formula, space group, method, remark, enthalpy of mixing ΔH_mix from the Pm-3m end members Fe3ZnC and Ni3ZnC [meV atom⁻¹]
Fe3Ni3Zn2C2, Fmmm, TM, doubtful: it includes the strain energy of another functional's geometry, -1.389